{"formula": "bare Mo(110) surface", "case": "surface Mo atom (bonded to 10 Mo, and to C and Al of the adsorbate; 0.1 Å above the adsorbate-free surface's top heavy atom; one of 3 alike) beside intact adsorbed AlMe3, coverage 0.89 per nm²", "xc": "PBEsol ΔSCF on r2SCAN+rVV10 geometries", "remark": "its lab check passed, but had no case like this; at best metastable, as a reacted form is lower", "BE(Mo 3d5/2) relative to the Fermi edge with single-line experimental calibration [eV]": 227.75, "Mo 3d5/2 core-level shift with respect to the substrate line [eV]": -0.15}